Computed values

We ran r2SCAN+rVV10 on hexagonal MoN(11-20) covered by monoclinic Ta2O5(100) (remark: an idealized interface; this method failed its lab check) and found that its inverse interface capacitance with relaxed ions is -0.6 m²/F and its added equivalent oxide thickness with relaxed ions is -0.2 Å.
When crystalline Nb3Pb on amorphous Al2O3 with 2 O/nm² between them is calculated with r2SCAN (remark: a learned potential made the glass; this method failed its lab check), the effective work function is 4.008 eV.
We ran HSE06 on cubic CdSe(100) on tetragonal ZnSnSb2(100), fit 3 (remark: not checked against measurements) and found that its valence offset (film less substrate) is -1.20 eV and its conduction offset (film less substrate) is -0.17 eV.
When orthorhombic Ag2SiO3(011) on cubic C(110) is calculated with r2SCAN+rVV10 with HSE06 band edges, the valence offset (film less substrate) is -0.06 eV and the conduction offset (film less substrate) is -3.35 eV.
We ran r2SCAN+rVV10 with HSE06 band edges on tetragonal CaWO4(101) on trigonal Sm2O2S(0001) (remark: 4f levels left out) and found that its valence offset (film less substrate) is -1.86 eV and its conduction offset (film less substrate) is -0.21 eV.
When CoSn2/AlN(000-1) is calculated with r2SCAN, the interface energy is 1.86 J/m².
We ran r2SCAN+rVV10 on cubic YPt2(110) covered by cubic Co2FeAl(110) and found that its work of separation is 3.40 J/m², its shortest distance across is 2.46 Å and its contact potential is 0.47 eV.
We ran r2SCAN+rVV10 on trigonal HfSe2(0001) covered by cubic AlAs(110) and found that its work of separation is 0.22 J/m², its shortest distance across is 3.39 Å and its interface dipole is -0.06 eV.
We ran r2SCAN with hybrid band edges on a film of Ba0.2Mg0.8O on Ge (remark: a learned potential made the glass; this method failed its lab check) and found that its electron barrier is 2.576 eV and its hole barrier is 2.198 eV.
When cubic BN(110) covered by cubic Rb2S(110) is calculated with r2SCAN+rVV10, the work of separation is 0.47 J/m², the shortest distance across is 1.97 Å and the interface dipole is -2.02 eV.
We ran r2SCAN with HSE06 band edges on α-FeSi2/InAlAs2(001) (remark: this method failed a lab check: a barrier's change between two contacts on one III–V crystal; this method failed a lab check: a barrier's change between two nitrides or other such compounds on Si or Ge) and found that its electron barrier is 0.45 eV and its hole barrier is 0.91 eV.
We ran r2SCAN on MnSi/HfSiO4 (remark: a learned potential made the glass) and found that its work function of the parted electrode is 4.763 eV and its unrelaxed work of separation is 0.697 J/m².
When V3Pt/ZnS(110) is calculated with r2SCAN with HSE06 band edges (remark: this method failed its lab check), the electron barrier is 1.04 eV and the hole barrier is 2.32 eV.
When Sc3In/N-terminated diamond(110) is calculated with r2SCAN, the interface energy is 3.63 J/m².
When monolayer WSSe (Se side down) on Td-MoTe2 is calculated with r2SCAN+rVV10, the unrelaxed work of separation is 0.272 J/m², the spacing is 3.542 Å, the work function of the contact is 4.643 eV and the change of vacuum level on adding the sheet is 0.739 eV.
We ran r2SCAN+rVV10 with dielectric-dependent hybrid r2SCAN band edges on tetragonal AlInAs2(112) [zincblende (110)] on tetragonal InGaP2(112) [zincblende (110)], fit 2 (remark: not checked against measurements) and found that its valence offset (film less substrate) is 0.23 eV and its conduction offset (film less substrate) is -0.08 eV.
When 1L-WTeSe/1L-ZrSe2 is calculated with r2SCAN+rVV10 with HSE06 band edges, the electron barrier from the lower sheet into the upper is 0.946 eV.
When tetragonal KAgO(101) covered by tetragonal CdZnTe2(100) [zincblende (110)] is calculated with r2SCAN+rVV10, the work of separation is 0.49 J/m², the shortest distance across is 1.89 Å and the interface dipole is 1.60 eV.
We ran r2SCAN+rVV10 on P63/mmc Ti3AlC2(0001) on C2/m GaTe(20-1) and found that its shortest distance across is 2.64 Å and its interface dipole is 0.16 eV.
When rhombohedral Ga7Te10(01-12) covered by cubic HfW2(110) is calculated with r2SCAN+rVV10 (remark: this method failed a lab check: work of separation), the work of separation is 2.65 J/m².
We ran r2SCAN on P_Ge or P_Si at the SiO2/Si0.5Ge0.5(001) interface (1.62×10¹⁴ per cm²) (remark: includes band bending; an idealized interface; this method failed its lab check) and found that its potential step from the dopant (rise of SiO2's bands against Si0.5Ge0.5's) is -0.49 eV.
When trigonal Ho2O2Se(0001) covered by orthorhombic Fe3Al2Si4(010) is calculated with r2SCAN+rVV10, the shortest distance across is 1.76 Å and the interface dipole is 1.50 eV.
We ran r2SCAN on a film of Ga0.6Hf0.4O1.24N0.31 on GaN (remark: a learned potential made the glass) and found that its insulator density is 6.877 g/cm³ and its insulator's optical permittivity is 4.051.
When TiSi(101)/Si(001) contact with P dopant atoms on interfacial Si sites (1.69×10¹⁴ per cm²) is calculated with HSE06 (remark: an idealized interface; the same calculation in r2SCAN failed its lab check), the electron barrier is 0.57 eV and the hole barrier is 0.59 eV.
We ran r2SCAN on largely disordered Zn3W on amorphous ZrO2 with 2 O/nm² between them (remark: a learned potential made the glass; this method failed its lab check) and found that its effective work function is 4.117 eV.
When interstitially incorporated Cl at the SiO2/Si(001) boundary, graded interface structure (1.69×10¹⁴ per cm²) is calculated with HSE06 (remark: another sort of site lies lower; a lone dopant may differ; an idealized interface; this method failed its lab check), the segregation energy (from the interior of Si) is -2.28 eV and the potential step from the dopant (rise of SiO2's bands against Si's) is -0.35 eV.
We ran r2SCAN+rVV10 on Cmcm ZrSi2(001) on Amm2 SrNb6O16(010) and found that its shortest distance across is 1.67 Å and its interface dipole is -0.83 eV.
When tetragonal Ba2TiSi2O8(100) with a cubic Pt(111) overlayer is calculated with r2SCAN+rVV10 with HSE06 band edges (remark: this method failed a lab check: a barrier's change between two metals on one substrate), the electron barrier is 2.16 eV and the hole barrier is 3.70 eV.
When GdB2 on AlN(10-10) is calculated with r2SCAN with HSE06 band edges (remark: this method failed its lab check; 4f levels left out), the electron barrier is 2.89 eV and the hole barrier is 2.72 eV.
When the rock salt-structured NaF(001)–Cr(110) interface is calculated with r2SCAN+rVV10 (remark: this method failed a lab check: a work of adhesion's change between two substrates), the work of separation is 0.41 J/m², the work of adhesion (at most twice the metal's surface energy) is 0.41 J/m² and the contact angle is 150 degrees.
We ran r2SCAN with HSE06 band edges on ScGa/AlGaAs2(110) (remark: this method failed its lab check) and found that its electron barrier is 0.64 eV and its hole barrier is 1.10 eV.
When Cmcm YGe3(010) on P4mm BaTiO3(100) is calculated with r2SCAN+rVV10, the shortest distance across is 2.43 Å and the interface dipole is -1.58 eV.